Calculated properties

formula & space group & system & functional & result \\
\hline
Rh4Co5 & I4/mmm, No. 139 & Zn substituting for Co (ZnCo) (next to 8 Co and 4 Rh), 1 out of 15 & r²SCAN & unit cell dimension a 7.791 Å; cell parameter along the c axis 3.722 Å; mean distance between the dopant and its 12 nearest neighbours 2.601 Å; volume change per atom 0.452 % \\
In6PAs3Sb2 & P-4m2 & - & r²SCAN & unit cell dimension a 4.402 Å; cell parameter along the c axis 18.68 Å \\
YZnSn & P63/mmc, No. 194 & - & r²SCAN & unit cell dimension a 4.452 Å; cell parameter along the c axis 16.18 Å \\
SrYCuS3 & Cmcm, No. 63 & - & r²SCAN & unit cell dimension a 3.935 Å; lattice parameter b 13.00 Å; cell parameter along the c axis 10.22 Å \\